First-principles data

We ran HSE06 hybrid DFT on a two-dimensional structure of Hf1 S1 Se1 in No. 156 (1L) (remark: doubtful) and found that its electron affinity (EA) is 4.8 eV. We ran DFT (PBEsol) on a neutral Si-on-C antisite defect (site 3 of 3) in C1 Ge1 Si2 in No. 8 (periodic cell with 24 atoms) and found that its average outward relaxation of the first-neighbor shell around the defect is 0.269 Å and its maximum host-atom displacement Δr_max is 0.307 Å. When a neutral N monovacancy (next to 1 Ge and 3 Si) in ordered Ge1.5Si1.5N4 in No. 166 (28-atom supercell, elemental reference states) is calculated with MACE-MPA-0 (machine-learned potential), the formation energy E_f is 4.0 eV. When Bi2 Fe1 La1 O6 in No. 146 is calculated with DFT (PBE), the E_form is -1.7 eV atom⁻¹.